Calculated properties

Ru2Br3I3 (Amm2), Te substituting for I (site 2 of 2), 8.33% Te
functional: PBE
near-Fermi-level density of states (DOS, window half-width ≈ 0.4 eV): 0.692 states/eV per atom

PdNiGeSi (001) surface (P21/m), 6.0 Å thick
functional: PBEsol
E_surf: 1.49 J/m²

indium(III) antimonide, (100) slab, t ≈ 14 Å, outermost Sb atoms replaced with As
functional: PBE+D3(BJ)
work function Φ: 4.17 eV

InAl2PAs2 (Imm2), (100) surface, 6.1 Å film
functional: PBE
electron affinity (EA): 4.83 eV

TiTaSi4 (110) surface (F222), 4.2 Å thick
functional: PBE
E_surf: 1.92 J/m²

MgCdHgTe3 (Imm2), (010) surface, 6.9 Å film
functional: HSE06@PBE
calculated minimum direct band gap: 2.025 eV

Hf8C3N5 (P-1), neutral carbon on the nitrogen site (C_N) (site 3 of 3), supercell size: 32 atoms, reference: pure elements
functional: PBEsol
E_form: 2.16 eV

aluminium tantalate (C2/m), neutral aluminum vacancy defect (v_Al), simulation box of 36 atoms
functional: r2SCAN
net spin magnetic moment per cell: 2.999 μB
largest single-site spin moment (m_max): 0.695 μB

TaCo2Cu (11-20) surface (P3m1), 4.0 Å thick
functional: PBEsol
average nearest-neighbor distance ⟨d_NN⟩: 2.378 Å
film thickness (nucleus to nucleus): 2.700 Å
shortest interatomic contact: 2.127 Å

B2 ruthenium monoaluminide (110) surface (Pm-3m), 8.5 Å thick
functional: PET-OMat-S (machine-learned potential)
E_surf: 2.10 J/m²

WSeTe (R3m), two-dimensional structure, 3-layer
functional: LDA
remark: doubtful
electron affinity (EA): 5.33 eV

rhombohedral aluminum trifluoride, substitutional gallium impurity at the aluminum site (Ga_Al), 1 of 8 replaced
functional: PBEsol
ΔE_sub: 3.91 eV